DFT results

[DFT (r2SCAN)] Rb3LiSb4O12 (space group P3): volume = 16.6 Å³ per atom
[DFT (r2SCAN)] KNaNb2O6 (space group Pm): volume = 12.7 Å³ per atom
[r²SCAN+rVV10] Ba2Pt (space group P-3m1): volume = 45.4 Å³ per atom
[DFT (r2SCAN)] CoNi (space group P63/mmc): volume = 10.6 Å³ per atom